Simulation summary

Crystal  Case  Functional  Longest C-C bond length within the adsorbate [Å]
Ru(CH3NC(CH3)NCH2)(Me-amd) adsorbed on Ru/Si-terminated CsCl-type RuSi(110)  Me-amd: N,N'-dimethylacetamidinate  rev-vdW-DF2  1.51